At the HSE06 (relaxed in HSE06) level, interstitial O in amorphous In-Ga-Zn oxide (In:Ga:Zn = 2:1:1) (at a site where it rests at charge 0 as a peroxide ion, with O bonded to In at 2.25 Å, In at 2.30 Å, In at 2.63 Å, and O bonded to In at 2.18 Å, In at 2.29 Å, In at 2.30 Å) (remark: a learned potential made the glass; not checked against measurements, and a related check on crystals missed; one site in one model; includes a lasting rearrangement of the glass) shows a transition level below conduction band (0/-1) of 0.68 eV, a transition level below conduction band (-1/-2) of 1.43 eV, a transition level above valence band (0/-2) of 1.27 eV, a transition level above valence band (0/-1) of 1.65 eV and a transition level above valence band (-1/-2) of 0.89 eV.
According to PBE0-D4//rev-vdW-DF2, solid-phase BiCl₃ (molecular crystal, space group Pnma) (remark: the same calculation in rev-vdW-DF2 missed its lab check on differences between like compounds; melting and decomposition are ignored; the crystal's bond lengths may be wrong, to judge by measurements; the molecule's bonding changes as it leaves the crystal) has a log10 of the vapor pressure in Pa (25 °C) of -7.0, a log10 of the vapor pressure in Pa (175 °C) of 0.3, a log10 of the vapor pressure in Pa (225 °C) of 1.7, a log10 of the vapor pressure in Pa (275 °C) of 2.8 and a sublimation temperature at a vapor pressure of 1 Torr of 517 K.
At the (RPA+rSE)@PBEsol//r2SCAN+rVV10 level, the reaction HCl(g) → HCl(surface, split or whole) on silicon (111) surface, fully hydrogen-terminated with one H per top Si atom, after adsorbing 0.9 HCl per nm² (1.15 nm² supercell) (remark: r2SCAN+rVV10 missed its lab check on metals; a rebuilt layer, which a real surface needn't reach) shows a mean reaction energy (from zero up to this coverage) of -0.31 eV.
At the r2SCAN level, a chromium substitutional on zirconium in t-zirconium dioxide (remark: this charge state isn't settled) shows a Bader charge of the Cr atom (defect charge +2) of 2.26 e, a Bader charge of the Cr atom (defect charge +1) of 2.17 e, a Bader charge of the Cr atom (defect charge 0) of 2.06 e, a Bader charge of the Cr atom (defect charge -1) of 1.88 e, a Bader charge of the Cr atom (defect charge -2) of 1.52 e and a Bader charge of the Cr atom (defect charge -4) of 1.49 e.
At the HISS level, a normal Si–Si bond in the vicinity of the Si₀.₇₅Ge₀.₂₅(001)/SiO₂ interface (Si₀.₇₅Ge₀.₂₅ at the in-plane lattice constant of Si) (1.6 Å into the Si0.75Ge0.25 from interface 1, total charge 0, reaction: Si-Si + HF → Si-F + H-Si) (remark: one path at one site in one model; not checked against measurements) shows a forward barrier of 2.26 eV.
According to HSE06+D3(BJ), a vacant O site near the amorphous HfO₂/monolayer WSe₂ interface (at a depth of 4.2 Å in amorphous HfO₂ from interface 2, 3-fold coordinated by Hf) (remark: one site in one model; a nearby site is lower; a lower state of another sort isn't counted; not converged with the cell's size; a lower structure may be missing; this method missed its lab check) has a transition level above valence band of monolayer WSe2 (+2/0) of 1.72 eV, a transition level below conduction band of monolayer WSe2 (+2/0) of 0.03 eV, a transition level above valence band of amorphous HfO2 (+2/0) of 4.02 eV and a transition level below conduction band of amorphous HfO2 (+2/0) of 1.53 eV.
According to r2SCAN, an O atom (bonded to 1 In and 2 Zn at 1.91 to 2.04 Å) in amorphous oxide with a metal composition of In:Ga:Zn = 1:1:2 (defect-free, melt-quenched sample 2) (remark: such values missed their lab check; a learned potential made the glass) has a quadrupole coupling C_Q of ¹⁷O of -2.50 MHz and a field-gradient asymmetry η of 0.72.
According to r2SCAN+rVV10, a free-standing rutile (P42/mnm) SnO₂(100) slab with 6 cation layers (2×1 cell, with 1 × (O replaced by 2 Cl) on each face per 30 Å² cell) (remark: not checked against measurements) has a mean cation Bader charge in cation layer 1 (counted from the surface, mean of both faces) of 2.40 e, a mean cation Bader charge in cation layer 2 (counted from the surface, mean of both faces) of 2.59 e and a mean cation Bader charge in cation layer 3 (counted from the surface, mean of both faces) of 2.60 e.
According to optB88-vdW//rev-vdW-DF2, SiH₂(ads) on Co(0001) (remark: the same calculation in rev-vdW-DF2 missed its lab check) has a formation energy (against SiH4(g) and H2(g)) of -1.17 eV.
At the transition-state theory on optB88-vdW//r2SCAN+rVV10 level, the reaction MoCl5 → MoCl4* + Cl* at a full inhibitor layer of acetic acid (bound by AcOH + OH* → C2H3O2* + H2O; 6.7 per nm²) on amorphous HfO₂ with 6.7×10¹⁴ OH/cm² (surface cell area 1.19 nm², p = 10 Pa) (remark: not checked against measurements; from a constrained structure, not a true saddle; one patch of a glass that a learned potential made; with estimated vibrations) shows a Arrhenius activation energy of the reaction from the adsorbed state (400 °C) of 5.02 eV, a log10 of the rate constant of the reaction from the adsorbed state in s⁻¹ (400 °C) of -24.4 and a log10 of the reaction probability per collision (400 °C) of -33.6.
At the LDA on r2SCAN+rVV10 geometries level, polar orthorhombic Pca2₁ ZrO₂ with Y on an Zr site paired with a vacant O site at the 180° domain wall on (010) (for a complex in the +1 charge state at (0, 0, 0) and (0.25, -0.25, 0.25) of the nonpolar parent cell, one per 54 Å² of wall, 3-fold oxygen site, tetragonal distortion unreversed, polar layers in registry) (remark: not checked against measurements; the defect's form is only metastable; the wall slides freely from some places; uncorrected for its images' field, which can attract the wall) shows a binding energy to the wall (positive if they attract) of 0.458 eV.
At the PBE0-D3(BJ)//ωB97X-D3(BJ) level, the gas-phase dissociation SnH3(NHtBu) → SnH2(NHtBu) + H (remark: not checked against measurements) shows a bond dissociation energy at 0 K of 2.90 eV.
At the RPBE level, a Si dangling bond (backed by three O) near the interface of SiO2 on Si(001) (model 3) (3.6 Å into the amorphous SiO2 from interface 2, total charge 0, reaction: Si• + H2 → Si-H + H) (remark: one path at one site in one model; the same calculation in HSE06 missed its lab check) shows a forward barrier of 0.55 eV, a reverse barrier of 0.00 eV and a reaction energy (final less initial state) of 0.55 eV.
According to r2SCAN, an In atom (bonded to 5 O; 2.98 Å from the defect) at an O vacancy holding one H (charge -1; as H on metal; the missing O was bonded to 3 In and 1 Ga; nearest metals Ga at 1.3 Å, In at 1.7 Å, In at 2.6 Å, In at 2.6 Å and In at 3.7 Å) in amorphous ternary oxide containing indium and gallium in a mole ratio of 3 to 1 (remark: not checked against measurements; a learned potential made the glass; metals trap two of the electrons, and in HSE06 such forms are almost never as stable as charge +1; without the cell's charged background, about 0.2 eV higher per unit of positive charge; with the core hole its sign may differ) has an initial-state In 1s binding-energy shift (relative to its element's mean in the defect-free film) of -0.24 eV and an initial-state In 1s binding-energy shift (relative to the same atom without the defect) of -0.21 eV.
At the CCSD(T)//ωB97X-D3(BJ) level, the gas-phase dissociative ionization e⁻ + InCl2(SMe) → InCl2 + SMe⁺ + 2 e⁻ (remark: not checked against measurements) shows a thermochemical threshold energy at 0 K of 12.05 eV.
According to LC-ωPBE-D3(BJ)/SMD//B3LYP-D4, the aqueous cleavage of the Ge-Ge bond of GeH2(OH)-GeH3 (a cluster model of germanium) by HF2⁻ (3 further explicit waters, etchant at 1 mol/L, direct path with no adduct) (remark: this method missed its lab check; the vibrations don't confirm a saddle) has a Gibbs energy of the first transition state relative to the separated reactants (Ge-F forms and Ge-Ge breaks, 25 °C) of 145.3 kJ/mol.
According to HISS, O vacancy in the vicinity of the a-SiO₂/a-Al₂O₃ interface (at a depth of 2.6 Å in amorphous Al₂O₃ from interface 1, 3-fold coordinated by Al) (remark: one site in one model; a metastable level in HSE06; the glass itself may hold the carrier; not converged with the cell's size; the same calculation in HSE06 missed its lab check) has a transition level above valence band of amorphous Al2O3 (-1/-2) of 5.84 eV.
According to ωB97X-D3(BJ), the gas-phase reaction Al(CH3CH(CH3)O)(CH3)2 + cyclo[OSiH2OSiH2] → Al(OSiH2OSiH2OCH(CH3)2)(CH3)2 (second reactant: a molecular model of a siloxane ring of two Si; surface modeled: silica) (remark: the new group bends back onto the metal, which a surface may not allow; the bond is only partly broken in the product) has a Hirshfeld charge on the Al in the product of 0.49 e and a Hirshfeld charge on the Si at the reaction site in the product of 0.49 e.
According to PBE0-D3(BJ)/SMD//B3LYP-D4, Si–O bond scission by the OH⁻ ion in water for the SiH₃–OSiH₃ cluster model of hydrogen silsesquioxane (HSQ) (plus 3 explicit H2O, etchant conc. 1 M, proceeding associatively) (remark: this method missed its lab check; the change with temperature is unreliable; rough, as its top isn't a saddle) has a log10 of the Eyring rate per bond in s⁻¹ (80 °C, 1 mol/L of etchant) of 6.1.
According to rev-vdW-DF2, a 4-atom Ag cluster on bare Ge(100), with buckled dimers (p(2×2)) (lowest form found, unreacted with the surface) (remark: the same calculation in r2SCAN+rVV10 missed its lab check; may include a change of the surface itself) has a binding energy per atom against isolated adatoms (positive if bound) of 0.42 eV.
According to HSE06 on r2SCAN geometries, an O atom (bonded to 2 Ga and 1 Zn; 3.00 Å from the defect) at an O vacancy (charge 0; the missing O was bonded to 1 Ga and 3 Zn; nearest metals Zn at 1.5 Å, Ga at 1.7 Å, Zn at 1.8 Å, Zn at 2.5 Å and Ga at 3.3 Å) in amorphous Ga-Zn oxide (Ga:Zn = 1:1) (remark: such values missed their lab check; a learned potential made the glass) has a quadrupole coupling C_Q of ¹⁷O of 4.82 MHz.
At the r2SCAN level, an O atom (bonded to 3 Ga; 2.93 Å from the defect) at interstitial H (charge +1; as a hydroxyl; nearest metals Ga at 2.3 Å, Ga at 2.6 Å, Ga at 2.7 Å, Ga at 2.8 Å and Ga at 2.9 Å) in amorphous Ga2O3 (remark: not checked against measurements; a learned potential made the glass; includes a lasting rearrangement of the glass; without the cell's charged background, about 0.2 eV higher per unit of positive charge; with the core hole its sign may differ) shows an initial-state O 1s binding-energy shift (relative to its element's mean in the defect-free film) of 0.08 eV and an initial-state O 1s binding-energy shift (relative to the same atom without the defect) of 0.44 eV.
According to scalar-relativistic CCSD(T), an isolated neutral He–Mg atom pair (zero of energy at infinitely separated atoms, lowest electronic state obtained) (remark: not checked against measurements) has an interaction energy (3.25 Å apart) of 0.044 eV.
At the LAK on r2SCAN geometries level, an O atom (bonded to 3 In; 3.75 Å from the defect) at an O vacancy (charge +2; the missing O was bonded to 2 In and 2 Zn; nearest metals In at 2.0 Å, Zn at 2.4 Å, In at 2.7 Å, Zn at 2.8 Å and In at 3.4 Å) in amorphous oxide with a metal composition of In:Ga:Zn = 4:1:1 (remark: such values missed their lab check; a learned potential made the glass; includes a lasting rearrangement of the glass; the sign means little, as η is near 1) shows a quadrupole coupling C_Q of ¹⁷O of 3.28 MHz.